When the etch step SF4(g) → F (on 1 Ge) + SF3 (on 1 Ge) (SF4 breaking its S-F bond) on (100)-oriented germanium with a bare surface of tilted dimers in p(2×2) periodicity (1.28 nm² supercell) is calculated with HSE06-D3(BJ)//r2SCAN+rVV10 (remark: not checked against measurements), the E_ads = E(surface + reactant) − E(surface) − E(reactant) is -0.42 eV and the E_rxn (product minus isolated reactants) is -2.63 eV.